{"formula": "Cu2PBr", "sg": "P-6m2", "xc": "PBE+D3(BJ)", "DOS within ~0.4 eV of EF [states/eV per atom]": 0.359}